Relaxed structures from a DFT study of SiF2I2 adsorbed on Si-terminated HfSi(210) (axes b < c < a)

They can include metastable forms and reference structures, such as a clean host or a free molecule. Learned potentials proposed many of the starting structures, and made any amorphous part.

A slab (F2Hf24I2Si25), relaxed in rev-vdW-DF2 with the first 20 atoms held:
53
Lattice="11.48 0 0 -4.7718 9.3161 0 0 0 22.5" pbc="T T F"
Si 0.788 1.233 6
Si 4.815 4.577 6
Si -1.598 5.891 6
Si 2.429 9.235 6
Hf 9.566 1.217 6.156
Hf 3.223 2.393 6.156
Hf 7.18 5.875 6.156
Hf 0.837 7.051 6.156
Hf 6.514 2.595 6.669
Hf 0.172 3.771 6.669
Hf 4.129 7.253 6.669
Hf -2.214 8.428 6.669
Si 4.923 0.411 6.825
Si 8.95 3.754 6.825
Si 2.537 5.069 6.825
Si 6.564 8.412 6.825
Si 2.329 3.303 8.543
Si 7.395 4.618 8.543
Si -0.057 7.961 8.543
Si 5.009 9.276 8.543
Hf 4.687 4.614 8.747
Hf -1.645 5.778 8.747
Hf 2.307 9.273 8.72
Hf 0.728 1.112 8.769
Hf 4.021 1.327 9.211
Hf 9.192 2.488 9.232
Hf 1.653 6.004 9.207
Hf 6.79 7.137 9.249
Si 0.081 3.774 9.349
Si -2.327 8.421 9.348
Si 6.471 2.505 9.373
Si 4.085 7.179 9.403
Si 5.012 3.267 11.216
Hf 7.362 4.579 11.18
Hf -0.156 8.005 11.151
Si 2.546 7.96 11.179
Hf 4.974 9.216 11.246
Hf 2.256 3.36 11.277
Si -2.551 6.763 11.343
Si -0.135 2.114 11.411
Hf 1.582 0.093 11.628
Hf -0.793 4.792 11.601
Hf 6.792 1.202 11.729
Hf 4.301 5.852 11.803
Si 9.053 2.697 11.934
Si 4.032 1.164 12.007
Si 1.533 5.945 11.993
Si 6.631 7.202 12.081
I 8.466 0.374 14.103
I 3.445 3.849 14.087
Si 3.736 6.883 14.243
F 2.328 6.881 15.046
F 4.818 6.856 15.444

A slab (F2Hf24I2Si25), relaxed in rev-vdW-DF2 with the first 20 atoms held:
53
Lattice="11.48 0 0 -4.7718 9.3161 0 0 0 22.5" pbc="T T F"
Si 0.788 1.233 6
Si 4.815 4.577 6
Si -1.598 5.891 6
Si 2.429 9.235 6
Hf 9.566 1.217 6.156
Hf 3.223 2.393 6.156
Hf 7.18 5.875 6.156
Hf 0.837 7.051 6.156
Hf 6.514 2.595 6.669
Hf 0.172 3.771 6.669
Hf 4.129 7.253 6.669
Hf -2.214 8.428 6.669
Si 4.923 0.411 6.825
Si 8.95 3.754 6.825
Si 2.537 5.069 6.825
Si 6.564 8.412 6.825
Si 2.329 3.303 8.543
Si 7.395 4.618 8.543
Si -0.057 7.961 8.543
Si 5.009 9.276 8.543
Hf 0.743 1.107 8.741
Hf 2.304 9.277 8.74
Hf 4.689 4.623 8.751
Hf -1.65 5.774 8.765
Hf 4.033 1.346 9.221
Hf 9.18 2.479 9.227
Hf 1.646 6.001 9.246
Hf 6.796 7.143 9.236
Si 0.074 3.766 9.334
Si 6.466 2.529 9.381
Si 4.07 7.192 9.359
Si -2.307 8.436 9.394
Si -0.147 2.091 11.233
Hf 2.254 3.357 11.181
Hf 7.401 4.53 11.187
Hf -0.136 8.005 11.178
Hf 4.998 9.165 11.244
Si 4.963 3.332 11.331
Si 2.562 7.986 11.313
Si -2.516 6.75 11.368
Hf -0.766 4.77 11.603
Hf 4.356 5.894 11.622
Hf 6.72 1.248 11.729
Hf 1.578 0.128 11.791
Si 4.007 1.21 11.995
Si 6.682 7.138 12.018
Si 9.115 2.577 12.144
Si 1.616 5.872 12.062
F 4.846 9.094 13.72
Si 9.558 1.338 14.332
I 1.057 1.117 14.437
I 6.805 1.241 14.595
F 9.701 1.134 15.934

A slab (F2Hf24I2Si25), relaxed in rev-vdW-DF2 with the first 20 atoms held:
53
Lattice="11.48 0 0 -4.7718 9.3161 0 0 0 22.5" pbc="T T F"
Si 0.788 1.233 6
Si 4.815 4.577 6
Si -1.598 5.891 6
Si 2.429 9.235 6
Hf 9.566 1.217 6.156
Hf 3.223 2.393 6.156
Hf 7.18 5.875 6.156
Hf 0.837 7.051 6.156
Hf 6.514 2.595 6.669
Hf 0.172 3.771 6.669
Hf 4.129 7.253 6.669
Hf -2.214 8.428 6.669
Si 4.923 0.411 6.825
Si 8.95 3.754 6.825
Si 2.537 5.069 6.825
Si 6.564 8.412 6.825
Si 2.329 3.303 8.543
Si 7.395 4.618 8.543
Si -0.057 7.961 8.543
Si 5.009 9.276 8.543
Hf 4.689 4.614 8.731
Hf 2.302 9.275 8.733
Hf 0.737 1.107 8.766
Hf -1.65 5.77 8.755
Hf 4.033 1.341 9.22
Hf 1.627 5.996 9.171
Hf 9.176 2.483 9.252
Si 0.068 3.754 9.346
Hf 6.797 7.145 9.256
Si 6.464 2.509 9.372
Si 4.078 7.159 9.366
Si -2.307 8.423 9.362
Si 4.98 3.31 11.18
Hf 2.222 3.385 11.211
Hf 7.383 4.527 11.192
Si 2.612 7.942 11.178
Hf -0.143 8.031 11.242
Hf 4.996 9.183 11.191
Si -0.147 2.083 11.383
Si -2.544 6.745 11.366
Hf 1.533 0.057 11.627
Hf -0.838 4.732 11.613
Hf 6.749 1.178 11.694
Hf 4.309 5.838 11.708
Si 1.516 5.915 11.883
Si 3.898 1.257 12.062
Si 9.024 2.523 12.068
Si 6.613 7.174 12.078
I 3.249 4.309 14.14
I 1.126 8.725 14.082
Si 4.506 1.887 14.284
F 5.895 2.537 14.797
F 3.674 1.408 15.575

A slab (F2Hf24I2Si25), relaxed in rev-vdW-DF2 with the first 20 atoms held:
53
Lattice="11.48 0 0 -4.7718 9.3161 0 0 0 22.5" pbc="T T F"
Si 0.788 1.233 6
Si 4.815 4.577 6
Si -1.598 5.891 6
Si 2.429 9.235 6
Hf 9.566 1.217 6.156
Hf 3.223 2.393 6.156
Hf 7.18 5.875 6.156
Hf 0.837 7.051 6.156
Hf 6.514 2.595 6.669
Hf 0.172 3.771 6.669
Hf 4.129 7.253 6.669
Hf -2.214 8.428 6.669
Si 4.923 0.411 6.825
Si 8.95 3.754 6.825
Si 2.537 5.069 6.825
Si 6.564 8.412 6.825
Si 2.329 3.303 8.543
Si 7.395 4.618 8.543
Si -0.057 7.961 8.543
Si 5.009 9.276 8.543
Hf 0.747 1.106 8.749
Hf 2.301 9.275 8.74
Hf 4.692 4.614 8.752
Hf -1.643 5.766 8.759
Hf 4.029 1.336 9.242
Hf 9.181 2.482 9.233
Hf 1.643 6.001 9.236
Hf 6.797 7.141 9.233
Si 0.081 3.761 9.34
Si 6.451 2.526 9.38
Si 4.068 7.186 9.351
Si -2.301 8.425 9.387
Hf 2.258 3.349 11.174
Hf 7.382 4.54 11.176
Hf 5.004 9.19 11.175
Si -0.14 2.093 11.302
Si -2.536 6.739 11.339
Hf -0.146 8.008 11.272
Si 2.572 7.982 11.315
Si 4.971 3.329 11.364
Hf -0.781 4.755 11.615
Hf 4.348 5.898 11.619
Hf 1.539 0.085 11.735
Hf 6.806 1.259 11.715
Si 9.098 2.571 12.028
Si 1.624 5.843 12.033
Si 6.637 7.161 12.017
Si 3.97 1.264 12.126
F -0.194 8.071 13.745
Si 4.27 0.279 14.407
I 1.446 0.031 14.588
I 6.888 1.119 14.584
F -0.47 9.213 15.985

A slab (F2Hf24I2Si25), relaxed in rev-vdW-DF2 with the first 20 atoms held:
53
Lattice="11.48 0 0 -4.7718 9.3161 0 0 0 22.5" pbc="T T F"
Si 0.788 1.233 6
Si 4.815 4.577 6
Si -1.598 5.891 6
Si 2.429 9.235 6
Hf 9.566 1.217 6.156
Hf 3.223 2.393 6.156
Hf 7.18 5.875 6.156
Hf 0.837 7.051 6.156
Hf 6.514 2.595 6.669
Hf 0.172 3.771 6.669
Hf 4.129 7.253 6.669
Hf -2.214 8.428 6.669
Si 4.923 0.411 6.825
Si 8.95 3.754 6.825
Si 2.537 5.069 6.825
Si 6.564 8.412 6.825
Si 2.329 3.303 8.543
Si 7.395 4.618 8.543
Si -0.057 7.961 8.543
Si 5.009 9.276 8.543
Hf 2.305 9.296 8.727
Hf 0.733 1.114 8.77
Hf 4.687 4.614 8.751
Hf -1.649 5.775 8.753
Hf 4.026 1.343 9.242
Hf 1.638 5.985 9.204
Hf 6.793 7.144 9.24
Hf 9.173 2.486 9.281
Si 4.071 7.187 9.329
Si 6.458 2.531 9.404
Si 0.067 3.761 9.372
Si -2.317 8.428 9.353
Si 2.522 7.934 11.131
Hf 2.248 3.353 11.178
Hf 7.341 4.587 11.184
Hf -0.155 8.017 11.169
Hf 4.95 9.19 11.235
Si -0.139 2.104 11.347
Si -2.546 6.763 11.318
Si 4.952 3.33 11.375
Hf 1.576 0.105 11.633
Hf 4.354 5.919 11.621
Hf 6.731 1.199 11.737
Hf -0.756 4.835 11.683
Si 1.654 5.898 12.023
Si 6.645 7.217 12.047
Si 3.973 1.209 12.066
Si 9.017 2.674 12.11
I 3.409 9.183 13.997
Si 9.585 2.64 14.395
I -0.806 4.984 14.649
F -0.702 1.756 15.012
F 8.442 2.798 15.515
